Q: What does r²SCAN+D3(BJ)-ATM give for CsK₂Rb₂F₅ (space group #12) (uniaxial ε_[001] = -3%, ε⊥ = 0)?
A: The calculated lowest direct bandgap is 6.738 eV.

Q: What does HSE06+D3 give for AlSCl (space group #156)?
A: The calculated lowest direct bandgap is 5.178 eV.

Q: What does HSE06 give for Ba₂CdF₆ (space group #71)?
A: The calculated lowest direct bandgap is 6.869 eV.

Q: What does DD-RSH-CAM give for BaWSe₄ (space group #141)?
A: The calculated lowest direct bandgap is 2.258 eV.